Calculated properties

CuGaSSe (Cc, #9) | r2SCANh | calculated E_g: 1.62 eV; vs experiment: CuGaSSe (I-42d): optical gap = 1.92 eV (absorption)
GaS, sheet, +4.8% biaxial strain in its plane | DFT-PBE | E_strained − E_unstrained: 35.75 meV atom⁻¹ | average in-plane stress (tensile positive): 3.891 N/m